Computed values

Compound & Symmetry & Case & Functional & Remark & Result \\
\hline
K$_{3}$GeSe$_{3}$ & C2/m, no. 12 & at a temperature of 300 K & r2SCAN+rVV10 & - & lattice thermal conductivity 0.58 W m⁻¹ K⁻¹; lattice thermal conductivity κ$_{l}$ in the absence of isotopic disorder 0.59 W m⁻¹ K⁻¹; κ$_{L}$ at 100 nm grain size 0.53 W m⁻¹ K⁻¹; lattice contribution to the thermal diffusivity 0.45 mm²/s; C$_{V}$/V 1.29 MJ/(m³ K); heat-capacity-weighted anharmonic linewidth-to-frequency ratio in percent 5.1 \\
BaSrRhO3 & C2/m & at 600 K & r2SCAN & metallic, and in good metals electrons carry most of the heat; the lattice part leaves out scattering by electrons, so may be too high & lattice thermal conductivity 2.6 W m⁻¹ K⁻¹; lattice thermal conductivity κ$_{l}$ in the absence of isotopic disorder 2.6 W m⁻¹ K⁻¹; κ$_{L}$ at 100 nm grain size 2.1 W m⁻¹ K⁻¹; lattice contribution to the thermal diffusivity 1.0 mm²/s; C$_{V}$/V 2.47 MJ/(m³ K); heat-capacity-weighted anharmonic linewidth-to-frequency ratio in percent 5.2 \\
MnAs2S4 & C2/m & at 300 K & r2SCAN+rVV10 & - & κ$_{ph}$ ∥ a 1.8 W m⁻¹ K⁻¹; κ$_{L}$ along b 4.0 W m⁻¹ K⁻¹; lattice thermal conductivity κ$_{l}$ in the c direction 0.91 W m⁻¹ K⁻¹ \\
InAsTe$_{3}$ & P2$_{1}$/m, no. 11 & at a temperature of 300 K & r2SCAN+rVV10 & - & lattice thermal conductivity 1.1 W m⁻¹ K⁻¹; lattice thermal conductivity κ$_{l}$ in the absence of isotopic disorder 1.1 W m⁻¹ K⁻¹; κ$_{L}$ at 100 nm grain size 0.86 W m⁻¹ K⁻¹; lattice contribution to the thermal diffusivity 0.82 mm²/s; C$_{V}$/V 1.35 MJ/(m³ K); heat-capacity-weighted anharmonic linewidth-to-frequency ratio in percent 5.0 \\